Calculated properties

When Hf1 Mo6 Nb5 [#123] is calculated with DFT-r2SCAN, the phonon-limited resistivity at 300 K along the most conductive direction (r2SCAN) is 15.22 μΩ cm, the r2SCAN electrical resistivity anisotropy ratio (max/min) is 2.52, the r2SCAN electron-phonon resistivity at 77 K in the Ziman approximation is 2.94 μΩ cm, the r2SCAN phonon-limited TCR at 300 K is 0.362 % per K, the Drude relaxation time at 300 K (r2SCAN) is 8.1 fs and the unscreened plasma frequency ωp from the r²SCAN functional is 5.63 eV.
When O8 Sn6 Ti1(110) surface [#216] is calculated with DFT-r2SCAN, the ionisation energy is 5.50 eV.
We ran DFT (LDA) on Bi3 Li4 [#71] and found that its K0 is 38 GPa.
We ran r2SCAN+rVV10 on Bi1 Cs1 Zn1 [#194] and found that its volume per atom is 38.2 A^3/atom.
When LiSbP2O7 [C2] is calculated with DFT-r2SCAN, the total magnetic moment per atom is 0.00 μB per atom.
We ran r2SCAN+rVV10 on Ba1 Cu1 F1 Sb1 [#129] and found that its density is 6.33 g/cm^3, its energy above the convex hull of competing phases is 36 meV atom⁻¹, its cohesive energy per atom is 4.41 eV/atom and its DOS at EF is 0.32 per eV per atom.
When Cd1 Hg1 Sb2 [#19] is calculated with r2SCAN+rVV10, the density is 7.96 g/cm^3, the energy above the convex hull of competing phases is 19 meV atom⁻¹ and the cohesive energy per atom is 1.94 eV/atom.
When In2 Mg1 Se3 [#156] is calculated with DFT-r2SCAN, the volume per atom is 29.4 A^3/atom.
When Al1 Mg1 Sb1 Te1(210) surface [#33] is calculated with DFT-r2SCAN, the ionisation energy is 5.27 eV.
We ran Boltzmann equation in PET-OMat, on a structure that the potential relaxed and DFT didn't on Ge1 Ni1 O3 [#148] (temperature: 300) and found that its direction-averaged lattice thermal conductivity at 300 K from the phonon BTE with a machine-learning interatomic potential is 12.46 W/(m K), its κph at 300 K along the most thermally conductive direction, from the BTE using a machine learning potential (MLP) is 13.27 W/(m K), its MLIP-BTE phonon thermal conductivity at 300 K, minimised over all directions is 10.83 W/(m K), its κL anisotropy (max/min) at 300 K from the phonon BTE with an ML potential is 1.23, its average isotopically pure lattice thermal conductivity at 300 K (BTE, machine-learning potential) is 12.68 W/(m K) and its mean frequency-normalised phonon linewidth at 300 K from MLIP-based Boltzmann transport is 1.77 %.
When strontium metaborate (SrB2O4) [#5] is calculated with G0W0 with spin-orbit coupling, the computed Eg is 8.23 eV.
When Hf1 O4 Sn1 [#47] is calculated with HSE06, with r2SCAN's spin-orbit correction, the computed photodiode Eg is 3.80 eV.